compound  system  method  remark  infrared intensity per cell for polarization perpendicular to the surface [km/mol]
α-cristobalite SiO₂(101) surface with 4.9 single silanol groups per nm²  band of the bend of OH bonded to Si (mixed with the Si-O stretch of OH bonded to Si; motion of the slab's own bonds; the lower in wavenumber of 2 such; 4 modes per cell) at the reacting site after the step O-MoOCl3* + H2O → O-MoOCl2(OH)* + HCl (earlier: MoOCl4 binds at O-H and loses Cl as HCl), 1.6 nm² per periodic cell  r²SCAN+rVV10  not checked against measurements; the product may have lower forms  61